Computed values

We ran GGA-PBEsol on intermetallic CoAuIn3 (P3m1, no. 156) and found that its lowest optical phonon at the zone centre (negative if imaginary) is 70.80 cm⁻¹, its resistivity from phonons at 300 K (in the basal plane) is 9.649 μΩ cm, its resistivity from phonons at 300 K (along c) is 19.91 μΩ cm, its electron-phonon coupling constant λ is 0.158 and its electrons' mean free path at 300 K is 17.06 nm.